At the DFT (r2SCAN) level, 4H-SiC (P63mc) with Al on 1.56% of the C sites (7.6×10²⁰ cm⁻³) (periodic array of neutral dopants, site beside 4 Si (hexagonal), at the undoped r2SCAN lattice, site symmetry 3m, no spin-orbit coupling) (remark: not checked against measurements; another form is close in energy, and other methods may prefer it) shows a share of the conduction band edge on Al of 1.5 % and a spin splitting of the conduction band edge (minority minus majority) of 0.011 eV.

At the DFT (r2SCAN) level, zinc-blende SiC (3C, F-43m) containing 4.5×10²⁰ Al atoms/cm³ in place of 0.926% of the C atoms (periodically repeated neutral dopants, lattice constants fixed at the undoped r2SCAN values, no SOC) (remark: not checked against measurements) shows a share of the conduction band edge on Al of 1.0 % and a spin splitting of the conduction band edge (minority minus majority) of 0.007 eV.